With PBE0-D3(BJ)//ωB97X-D3(BJ), we obtain for the gas-phase dissociative electron attachment e⁻ + Cu(OH)(iPr-amd) → Cu(iPr-amd) + OH⁻ (iPr-amd: N,N'-diisopropylacetamidinato) (remark: not checked against measurements) a 0 K thermochemical threshold energy of 1.70 eV.

Calculations on an O atom (neighbours Ga at 1.82 Å (which has 4 O), Ga at 1.88 Å (4 O), In at 2.22 Å (6 O); 1.54 Å from the defect) at an O vacancy with one H 4.4 Å away (charge +1; as H on metal; the missing O was bonded to 2 Ga and 1 Zn; the metals nearest to the vacant site are Ga at 1.8 Å, Ga at 2.0 Å, Zn at 2.7 Å, Zn at 2.9 Å and Zn at 3.2 Å) in amorphous InGaZnO4 quenched at 3 K/ps with HSE06 ΔSCF on r2SCAN geometries (remark: not checked against measurements; a learned potential made the glass; without the cell's charged background, about 0.2 eV higher per unit of positive charge) yield a ΔBE(O 1s) relative to the O mean in the defect-free film of 0.62 eV.

With DFT (PBEsol), we obtain for H diffusion along the bcc Mo Σ5[001](310) STGB (remark: the same calculation in r2SCAN missed its lab check) an excess energy of H on a substitutional site over the most favorable H configuration there of 1.88 eV and an energy of H in the interstitial position above its ground-state configuration there of 0.00 eV.

With r2SCAN+rVV10, we obtain for Si(110):H, one H on each top Si atom, after substituting I for 0.8 H per nm² (1.25 nm² supercell) (remark: this method missed its lab check on level shifts) a change in the vacuum level from the unmodified surface, with potentials aligned deep in the slab of 0.17 eV.

Calculations on the gas-phase ion-pair formation e⁻ + ScCl3(OMe2) → ScCl2(OMe2)⁺ + Cl⁻ + e⁻ with CCSD(T)//ωB97X-D3(BJ) (remark: not checked against measurements) yield a 0 K thermochemical threshold energy of 7.79 eV.

With rev-vdW-DF2, we obtain for the reaction Ru(hfac)2(CO)2* → Ru(CF3C(O)CC(CF3)O)(hfac)(CO)2* + H* on Ru(0001) precovered with 5.0 O per nm² (1.59 nm² cell, hfac: hexafluoroacetylacetonate) (remark: this method missed its lab check on clean surfaces' barriers; the barrier may be too high, as the path starts above the reactants' lowest state) a forward activation barrier from the adsorbed reactant of 1.37 eV and a change in transition-state energy from the clean surface, with both energies relative to the gas of 1.27 eV.

With r2SCAN molecular dynamics, we obtain for one impact of a neutral 25 eV O atom on uncovered Cu(111) substrate (incidence ⊥ surface, two top-layer Cu atoms 0.71 and 1.90 Å off the incident axis, slab T = 0 K, depth from the top host atom (+ below, − above)) (remark: one trajectory, not a mean) a projectile–nearest-atom separation at 20.6 fs of 1.36 Å, a projectile–nearest-atom separation at 26 fs of 1.47 Å, a projectile–nearest-atom separation at 30.9 fs of 1.63 Å, a projectile–nearest-atom separation at 36 fs of 1.52 Å, a projectile–nearest-atom separation at 46.4 fs of 2.21 Å and a projectile–nearest-atom separation at 51.9 fs of 2.67 Å.

With r2SCAN meta-GGA, we obtain for a P_Si-V_O pair in hafnon (HfSiO4) (net charge -3 e) an O Bader charge (one atom, 1.5 Å from the defect center) of -1.39 e, an O Bader charge (one atom, 2.1 Å from the defect center) of -1.18 e, an O Bader charge (one atom, 2.2 Å from the defect center) of -1.18 e, a Hf Bader charge (one atom, 2.6 Å from the defect center) of 2.54 e, a Hf Bader charge (one atom, 3.0 Å from the defect center) of 2.44 e and a Hf Bader charge (one atom, 3.1 Å from the defect center) of 2.70 e.

With BEEF-vdW + harmonic transition-state theory on rescaled rev-vdW-DF2 geometries and vibrations, we obtain for N out-diffusion at the Si/Ti-terminated Ti5Si3(0001) surface (from the preferred subsurface site in the top 2.15 Å to the preferred adsorption site, at 2.1 N atoms per nm²) (remark: not checked against measurements) a lg(k/s⁻¹) at 200 °C of -9.4, a lg(k/s⁻¹) at 300 °C of -5.5 and a lg(k/s⁻¹) at 400 °C of -2.7.

With r2SCAN on HSE06 geometries, we obtain for Hg_Si in beta-Si3N4 (P6_3/m) (charge -1, spin 1/2, about Cs symmetry, nucleus: N with 2 Si at 1.66 Å and 1 Hg at 2.07 Å, 3.19 Å from the atom with the most spin) (remark: in a test radical the isotropic part was over 25% off the all-electron value) a ¹⁴N isotropic hyperfine coupling constant of 15.0 MHz and a ¹⁴N anisotropic hyperfine constant b (A∥ = a + 2b) of 5.29 MHz.

Calculations on an ordered monolayer of the thiol C18H38S (R-SH → RS* + ½ H2, R = octadecyl) on Co(0001) (clean surface) (3.81 × 10¹⁴ molecules/cm², 1 per cell) with r2SCAN+rVV10 on rev-vdW-DF2 geometries (remark: this kind of calculation missed its lab check; such changes were mostly too negative) yield a work function shift relative to the uncoated surface of -1.86 eV.

Calculations on Rh(EtCp)(CO)2 adsorbed on Rh(111) precovered with 1.3 (EtCp) per nm² (supercell area of 1.57 nm²) with RPBE//rev-vdW-DF2 (remark: the same calculation in rev-vdW-DF2 missed its lab check on clean surfaces) yield an adsorption energy, with more negative values meaning stronger binding of -0.98 eV.

With ωB97M-V/SMD//B3LYP-D4 with 12 explicit outer waters, we obtain for [GeF(H2O)2]⁺(aq) + F⁻(aq) ⇌ [GeF2(H2O)](aq) + H2O (remark: this method missed its lab check; the method's mean absolute error on like measurements is 2.5 log units) a binding constant expressed as log10 K at 25 °C of 5.7 and a Δ_rG⦵(25 °C) of -32.6 kJ/mol.

With ωB97M-V//ωB97X-D3(BJ), we obtain for the gas-phase ion-pair formation e⁻ + MnCp(CO)(NCMe) → MnCp(NCMe)⁻ + CO⁺ + e⁻ (NCMe: acetonitrile) (remark: not checked against measurements; a ground state's spin is unsure; spin-contaminated) a 0 K thermochemical threshold energy of 14.29 eV.

With ωB97M-V/SMD//B3LYP-D4 with 12 explicit outer waters, we obtain for the aqueous [Fe(C3H4N2)2(OH)(H2O)3]²⁺ ion (octahedral, sextet, ligand bound by 2 ring N, protonated at ring N ×2; ligand, in any protonation state: imidazole) a total intrinsic atomic orbital (IAO) charge on the outer waters of 0.45 e.

With rev-vdW-DF2, we obtain for an ordered monolayer of the phosphonic acid C11H25O4P (R-PO(OH)2 → RPO3H* + H*, R = 11-hydroxyundecyl, H* on a surface anion) on bare m-ZrO2(-111) surface (4.51 × 10¹⁴ molecules/cm², 2 per cell) (remark: this kind of calculation missed its lab check; such changes were mostly too negative; a proton has passed between the heads, so the equation gives their average form) a coating-induced work function change Δφ from the vacuum level shift under flat-band conditions of -0.82 eV.

Calculations on a normal Si-O bond close to the Si(001)/SiO2 interface (0.7 Å into the amorphous SiO2 from interface 1, total charge 0, reaction: among the atoms of Si-O + HCl, a step that breaks Cl-H and forms Si-Cl and O-H) with HSE06 hybrid DFT (remark: one path at one site in one model; not checked against measurements) yield a ΔE_rxn of 1.48 eV.

With DD-PBE0 on HSE06 geometries, we obtain for a Sc_Si-F_i pair in 4H-SiC (4H polytype, charge -1, spin 1/2, on the quasi-cubic site of Si, about C1 symmetry, nucleus: Si with 1 F at 1.88 Å and 4 C at 1.89 to 1.97 Å, 1.92 Å from the atom with the most spin) (remark: this charge is never the stable one) a Voronoi spin population of the atom of 0.001 electrons.

With transition-state theory on rev-vdW-DF2//r2SCAN+rVV10, we obtain for the ligand transfer F* + HI → I* + HF, which hands I to a top Al atom (originally bonded to 5 F) on α-AlF3(11-20) (1.39 nm² cell) (remark: r2SCAN+rVV10 missed its lab check on barriers; the products lie above the transition state) a base-10 logarithm of the forward rate per unoccupied site in s⁻¹, from the gas at 1 Torr, 150 °C of 2.6, a base-10 logarithm of the forward rate per unoccupied site in s⁻¹, from the gas at 1 Torr, 250 °C of 2.5, a base-10 logarithm of the forward rate per unoccupied site in s⁻¹, from the gas at 1 Torr, 350 °C of 2.5, a log10 of the surface reaction rate constant in s⁻¹ at 150 °C, from the adsorbed state of 7.4, a log10 of the surface reaction rate constant in s⁻¹ at 250 °C, from the adsorbed state of 8.4 and a log10 of the surface reaction rate constant in s⁻¹ at 350 °C, from the adsorbed state of 9.0.

With r2SCAN meta-GGA, we obtain for Mn_i in zincblende BP (F-43m) (remark: a lower state may be missing) an unpaired-spin count for q = +2 of 5, an unpaired-spin count for q = -1 of 2, a μ_Mn in the PAW sphere at defect charge state q = +2 of 3.35 Bohr magnetons and a μ_Mn in the PAW sphere at defect charge state q = -1 of 1.54 Bohr magnetons.

With PBEsol on HSE06 geometries, we obtain for a S_O-Sr_Hf pair in monoclinic HfO2 (P2_1/c) (charge +1, spin 1/2, on the O site with 3 Hf at a mean 2.08 Å, about C1 symmetry, nucleus: O with 3 Hf at 2.04 to 2.13 Å, 2.55 Å from the atom with the most spin) (remark: this charge is never the stable one) an isotropic hyperfine interaction with the oxygen-17 nucleus of -13.6 MHz, an electron–nuclear dipolar coupling constant T for ¹⁷O (A∥ = A_iso + 2T) of -9.67 MHz, a ¹⁷O quadrupole coupling constant of 0.91 MHz and a Voronoi spin population of the atom of 0.064 electrons.

With r2SCAN ΔSCF on HSE06 geometries, we obtain for an Al atom (bonded to 1 H at 1.77 Å and 4 O at 1.81 to 1.87 Å; bonded to the added H; 5.3 Å into the amorphous Al2O3 from the other interface) at interstitial H (charge -1; 4.7 Å into the amorphous Al2O3 from the interface) in a stack of amorphous HfO2/amorphous Al2O3 heterostructure (remark: atoms' shifts narrowly missed their lab check; one small model of the interface; the frozen core made Al's shifts 12% off in test molecules) an Al 2p core-level shift relative to the same atom in the defect-free structure of -0.31 eV.

With r2SCAN meta-GGA, we obtain for a freestanding 1.26 nm (001) film of Ir1 Si1 (Pnma) (atomic layers: 16, termination: Si on Ir (both surfaces), as-cut outer layer spacing: 0.89 Å) (remark: not checked against measurements) an excess energy with respect to bulk at 0 K of 0.337 eV atom⁻¹ and a (E − E_bulk)/A at 0 K (A the nominal surface area) of 2.39 J m-2.

Calculations on an MFM capacitor at V = 0 (film: Pca21 Hf0.5Zr0.5O2 (001), both electrodes: W (110)) (8 cation planes thick, ordered alloy, bcc W strained to fit the film, abrupt single-domain model, polarization counted from cubic fluorite, with 1/6 O added for each outermost cation at its top interface, at the top electrode) with PBEsol with a finer k-mesh on r2SCAN+rVV10 geometries (remark: the same calculation in r2SCAN+rVV10 missed its lab check; includes any change in the interface's bonding) yield a change in electron Schottky barrier height on polarization reversal (P away from minus toward the electrode) of -0.43 eV.

With r2SCAN meta-GGA, we obtain for a freestanding 0.58-nm-diameter nanowire oriented along the [10-10] direction of Nb1 Si2 (P6_222) (wire stoichiometry Nb5Si10, 15 atoms in the 1D unit cell) (remark: not checked against measurements; partly reconstructed from the ideal cut) an excess energy with respect to bulk at 0 K of 1.293 eV atom⁻¹ and a (E − E_bulk)/A at 0 K (A the nominal surface area) of 2.05 J m-2.

Calculations on the TiN/o-ZrO2/TiN stack in short circuit ((001)-oriented Pca2_1 film, N-terminated (111) electrodes) (abrupt monodomain MFM stack, ferroelectric of 8 cation layers, rs-TiN strained to its lattice, P with respect to cubic fluorite) with PBEsol on r2SCAN+rVV10 geometries (remark: not checked against measurements; an electrode reconstructed) yield an out-of-plane electric field in the film (negative when opposite to the polarization) of 8.8 MV/cm.

Calculations on the reaction SiH3CH3* → SiH2CH3* + H* on Si-terminated CoSi2(111) precovered with 4.0 (Cp) per nm² (supercell area of 1.49 nm²) with rev-vdW-DF2 (remark: this method missed its lab check on clean surfaces' barriers; the layer has a lower arrangement that the search missed; the barrier may be too high, as the path starts above the reactants' lowest state; the saddle is mainly another motion than the bond's breaking) yield a forward activation barrier from the adsorbed reactant of 1.27 eV and a transition-state energy relative to the gas-phase reactant of 0.92 eV.

Calculations on a surface Si atom (bonded to Si and 4 Ti, and to In of the adsorbate; level with the adsorbate-free surface's top heavy atom) beside reacted InCl3 (split into In (on Si) and 3 × Cl (on Ti)) on bare C54-TiSi2(001) (coverage 0.64 per nm²) with RPBE ΔSCF on r2SCAN+rVV10 geometries (remark: its lab check passed, but had no case like this; the thin slab distorts; the surface is metastable, as it has a lower form; other products may be lower) yield a Si 2p3/2 core-level binding energy relative to E_F (calibrated against one experimental peak) of 99.20 eV and a Si 2p3/2 CLS relative to the substrate component of 0.12 eV.

With LAK on r2SCAN geometries, we obtain for a Ga atom (neighbours O at 1.83, 1.89 and 1.90 Å; H at 1.53 Å; nearest metal Ga at 2.88 Å; 1.53 Å from the defect) at interstitial H (charge -1; as H on metal; nearest metals Ga at 1.5 Å, In at 2.5 Å, Ga at 2.6 Å, Ga at 3.1 Å and In at 3.4 Å) in amorphous In-Ga-O with In:Ga = 2:1 (remark: such values missed their lab check; a learned potential made the glass; usually not the lowest form at this charge; includes a lasting rearrangement of the glass) a ⁷¹Ga QCC (C_Q) of -29.2 MHz and a quadrupole asymmetry parameter η of 0.27.

Calculations on the transition state of the gas-phase protolysis RhF6 + HCOOH → Rh(HCOO)F5 + HF (quartet path, step 3 of 3) with ωB97X-D3(BJ) yield a separation of the hydrogen and fluorine atoms between which the reaction forms a bond of 0.95 Å and a hydrogen-fluorine bond order from Mayer analysis for the bond that the reaction forms of 0.89.

Calculations on Cu on Si's site in Si2N2O (Cmc21) (net spin 3 μB at charge 0 and 2 μB at charge -1) with HSE06 hybrid DFT (remark: such energies were too low in their lab check) yield an E_em for electron capture at q = 0 (vertical, if radiative) of 4.67 eV, a vertical electron photoionization energy of the defect in charge state -1 of 6.08 eV, a vertical photoluminescence energy for hole capture at charge -1 of 0.51 eV and a vertical excitation energy from the VBM to the defect level, initial charge state 0 of 1.93 eV.

Calculations on the O atom (of those within 4 Å) whose 1s level changes most at an O vacancy (charge +2) in amorphous Ga-Zn-O with Ga:Zn = 5:1 with r2SCAN ΔSCF (remark: not checked against measurements; a learned potential made the glass; some sites include a lasting rearrangement of the glass) yield an intersite spread in the chemical shift of the O 1s photoelectron binding energy (1σ, 35 sites) of 0.48 eV.